Calculated properties

r²SCAN+rVV10 run on Mg5Te4Se (No. 160), (11-20) face finished: surface energy γ = 0.63 J/m²
r²SCAN run on Hf3Zr5N2 (No. 72), (310) face finished: surface energy γ = 1.78 J/m²
r²SCAN+rVV10 run on Pd31Se6 (No. 35) finished: V/N = 16.8 Å3/atom
r²SCAN run on GdHO (No. 129) finished: magnetization M = 0.00 μB per atom
r²SCAN run on Li2Te2O5 (No. 14) finished: modulus of rigidity = 21 GPa, E = 50 GPa
r²SCAN+rVV10 run on RbGdZnSe3 (Cmcm) finished: modulus of rigidity = 16 GPa, E = 41 GPa
r²SCAN+rVV10 run on Sr7CuBi2 (No. 36) finished: bulk modulus = 22 GPa
r²SCAN run on NaLiBe3O4 (No. 87), neutral vacancy on the O sublattice finished: total magnetic moment difference (cell with one vacancy minus perfect cell) = 0.00 μB